Crystal & Case & Functional & Remark & Harmonic frequency [cm⁻¹] \\
\hline
amorphous SiO$_2$ with a surface OH density of 4.1 nm⁻² & band of the bend of OH bonded to Si (mixed with the Si-O stretch of OH bonded to Si; the lower in wavenumber of 2 such; one mode per cell) at the reacting site before the step O-SiHCl2* + H2O → O-SiHCl(OH)* + HCl (earlier: SiHCl3 binds at O-H and loses Cl as HCl), cell area 1.5 nm² & r2SCAN+rVV10 & such values missed their lab check in r2SCAN+rVV10; one small patch, and a learned potential made the glass & 992 \\